Q: What does r²SCAN+rVV10 give for the etch step (*O)3SiF + ClF3(g) → (*O)2SiF2 + *OClF2 (ClF3 breaking the Si-O back bond) on amorphous SiO2 slab terminated with OH at an areal density of 4.1 nm⁻² (Si center, neighbors before reaction F (1.59 Å), O (1.60 Å), O (1.61 Å) and O (1.63 Å), scission of the 1.63 Å bond, 1.45 nm² cell) (remark: one patch of a glass that a learned potential made; one site of one small amorphous model; the reference surface relaxed to a lower form; the surface is metastable, as it has a lower form)?
A: The vacuum-aligned HOMO level of the starting slab is -8.43 eV, the position of the slab's lowest empty level prior to reaction, with the vacuum level set to zero is -2.01 eV and the Δμ_⊥ per cell (initial surface → adsorbed products, outward positive) is 0.13 e Å.

Task: estimate the r²SCAN+rVV10 result for the etch step (*Si)SiF3 + *Si-F → *Si-*Si + SiF4(g) (SiF4 leaving, with a neighbour's F; once the site has reacted with 2 F2) on F-terminated Si(110) (one F per surface Si atom) (1.25 nm² surface cell) (remark: its k-points omit Γ, so the gap may be too wide).
Answer: vacuum-aligned HOMO level of the starting slab -7.05 eV and position of the slab's lowest empty level prior to reaction, with the vacuum level set to zero -5.03 eV